Q: What does r2SCAN give for palladium titanium ruthenium oxide (PdTiRuO6) (Cmmm)?
A: The atomic volume is 10.6 Å^3/atom.

Q: What does r2SCAN give for AlBeCuMgS4 (P21)?
A: The atomic volume is 18.3 Å^3/atom.

Task: estimate the r2SCAN result for AuTaN2 (R-3m).
Answer: atomic volume 13.4 Å^3/atom

Q: What does r2SCAN give for AsSSc2 (P63/mmc)?
A: The atomic volume is 19.3 Å^3/atom.